{"compound": "zinc-blende boron nitride", "system": "Si_B, charge -1, atom: N with 3 B at 1.51 to 1.57 Å and 1 Si at 1.69 Å, 1.7 Å from the defect", "method": "DFT (r2SCAN)", "Bader charge of N (ground state) [e]": -2.30, "change in the Bader charge of N (from the perfect crystal) [e]": -0.11}
{"compound": "gas-phase reaction Ti(nBu)(NMe2)3 → Ti(NMe2)3 + nBu", "method": "ωB97M-V//PBE0-D3(BJ)", "bond dissociation enthalpy at 298 K [kJ/mol]": 249.1, "Gibbs energy of reaction at 298 K and 1 bar [kJ/mol]": 188, "Gibbs energy of reaction at 500 K and 1 bar [kJ/mol]": 146, "Gibbs energy of reaction at 700 K and 1 bar [kJ/mol]": 105}
{"compound": "gas-phase dissociative electron attachment e⁻ + ZnMe(iPr) → Zn(iPr) + CH3⁻", "method": "CCSD(T)//ωB97X-D3(BJ)", "remark": "not checked against measurements", "thermochemical threshold energy at 0 K [eV]": 3.03}
{"compound": "SiCl4 adsorbed on Ru(0001), with a full layer of H in fcc hollows", "system": "coverage 0.99 per nm², intact", "method": "r²SCAN+rVV10", "shortest nonbonded distance from adsorbate Cl to surface Ru [Å]": 3.90, "largest change in Si-Cl bond length on adsorption [Å]": 0.001}
{"compound": "Ce-doped polar orthorhombic Hf0.5Zr0.5O2 (Pca2₁) with Ce on 6.25% of cation sites", "system": "(001) layer biaxially strained by +3%, one Hf15Zr15Ce2O64 quasirandom cell, no configurational averaging", "method": "r²SCAN+rVV10", "density [g/cm³]": 7.827, "effective polar phonon frequency [cm-1]": 266}
{"compound": "otherwise H-saturated Si(001)(2×1)", "system": "reaction SiH3* → SiH* + H2(g) (elimination from an adsorbed fragment; the group's H leaves with one of its own H atoms) at the two atoms of one dimer (Si-SiH3 and Si-H), 2.36 nm² supercell", "method": "ωB97M-V//r²SCAN+rVV10 with a CCSD(T) cluster correction", "remark": "not checked against measurements", "reaction energy (to the separated products) [eV]": 2.18, "reaction energy (to the adsorbed products, before desorption) [eV]": 2.12, "desorption energy of the gaseous product [eV]": 0.06}
{"compound": "Ti(C2H5)(CH3)Cl2* + H* → Ti(CH3)Cl2* + C2H6* on Al-terminated Al3Ti(110)", "method": "RPBE//rev-vdW-DF2", "activation barrier from the separately adsorbed reactants [eV]": 0.59}
{"compound": "single-layer NbOCl2 with the NbOI2-type structure", "system": "at -2% strain along the halogen-bridged axis with the other axis held, relaxed from a polar start", "method": "DFT-LDA", "remark": "not checked against measurements", "lattice constant along the metal-oxygen chain axis [Å]": 3.821, "lattice constant along the halogen-bridged axis [Å]": 6.459, "thickness between its outer atomic planes [Å]": 3.87, "metal dimerization (long minus short metal-metal distance across the halogen bridges) [Å]": 0.706, "in-plane 2D polarization [pC/m]": 89, "effective charge of a metal atom over its polar displacement [e]": 10.7}